DFT results

InGaAlSb3 (P3m1); MACE-MPA-0+D3(BJ) (machine-learned potential); elastic constant C44: 18.66 GPa; Poisson's ratio (Hill average): 0.314; Vickers hardness (empirical estimate): 3.320 GPa; longitudinal speed of sound in a polycrystal: 3.942 km/s; transverse speed of sound in a polycrystal: 2.054 km/s; elastic Debye temperature: 218.7 K